DFT results

According to HSE06 on r2SCAN geometries, an In atom (bonded to 6 O; 3.71 Å from the defect) at interstitial H (charge +1; as a hydroxyl; nearest metals Ga at 2.6 Å, In at 2.6 Å, Zn at 2.6 Å, Zn at 2.9 Å and Ga at 3.2 Å) in amorphous InGaZnO4 (remark: such values missed their lab check, which had only other elements; a learned potential made the glass; includes a lasting rearrangement of the glass) has a ¹¹⁵In NQCC (C_Q) of 232 MHz.